## PbCdSe₂ (R-3m)
DFT-PBEsol results
remark: doubtful
static k value: 64.7

## Mg₂CdHg₄S₇ (R3m), ε_biax = +1.5% in the (0001) plane, all other strains zero
DFT-r2SCAN results
elastic strain energy: 4.639 meV per atom
average in-plane stress (tensile positive): 1.921 GPa